[r2SCAN+rVV10] PtZrSe3Te (space group P3m1, no. 156): computed E_g = 0.0 eV
[DFT (PBEsol)] Zr2NiPb (space group P2_1/m, no. 11): computed E_g = 0.0 eV
[hybrid DFT (HSE06)] In3AlAs3Sb (space group Pmm2, no. 25), under an applied pressure of 1.5 GPa: computed E_g = 0.6 eV
[WC] Al3PAs2 (space group I-4m2, no. 119): computed E_g = 1.3 eV
[r2SCAN+D3(BJ)-ATM] barium hafnium sulfide (space group R-3c, no. 167): computed E_g = 1.5 eV
[r2SCAN-L] Pb3CGe2 (space group I-4m2): computed E_g = 0.0 eV
[WC] CaSnSe2 (space group C2/m, no. 12): computed E_g = 0.0 eV
[hybrid DFT (HSE06)] In2Ga3P4As (space group Imm2, no. 44): computed E_g = 1.7 eV
[DD-RSH-CAM+SOC] K2Tl3InI6 (space group C2, no. 5): computed E_g = 3.3 eV
[MS0] HfZrN2O (space group I4mm, no. 107), under an applied pressure of 6 GPa: computed E_g = 2.2 eV
[rVV10] NdHI2 (space group P6_3/mmc, no. 194) (remark: doubtful: the run may have ended in a false, metastable or unconverged electronic or spin state): computed E_g = 0.5 eV
[HSEsol] BaHfAs2O8 (space group C2/m, no. 12), under an applied pressure of 4 GPa: computed E_g = 6.0 eV